## monoclinic ordered NiGe₀.₅Si₀.₅ [P2₁/m], (010) facet, 5.1 Å thick layer
MACE-MPA-0 (machine-learned potential) results
surface energy γ: 1.57 J/m^2

## monoclinic Au3 Bi1 In2 [C2/m], (010) facet, 5.4 Å thick layer
PBE results
theoretical band-gap energy: 0.00 eV

## HfTa2C3 [P-3m1], neutral Hf vacancy, 24-atom cell, from the pure elements
MACE-MPA-0 (machine-learned potential) results
defect formation energy: 5.88 eV

## tetragonal B4 C2 La1 [P4/mmm], point defect V_La⁰, 28-atom host supercell
PBEsol results
DOS near EF (about ±0.4 eV): 0.239 states/eV per atom